A chlorine atom occupying a silicon lattice site (Cl_Si) in VSi₂ (vanadium disilicide) (P6₂22) was studied in LAK + defect scattering theory (remark: not checked against measurements; only the initial slope, as a whole at.% may add far less), where its average residual resistivity per at.% over crystal directions, dilute limit equals 44.2 μΩ cm per at.%.
Methoxo(methyl)bis(methylcyclopentadienyl)hafnium adsorbed on a full inhibitor layer of acetylacetone (enol) (bound by Hacac → C5H7O2* + ½ H2; 2.7 per nm²), less one molecule per cell, on bare Cu(111) slab (supercell area 1.48 nm², p_gas = 10 Pa) was studied in transition-state theory on rev-vdW-DF2//r2SCAN+rVV10 (remark: not checked against measurements; with estimated vibrations), where its lg θeq for molecular adsorption at 250 °C, with no reactions considered equals -6.4.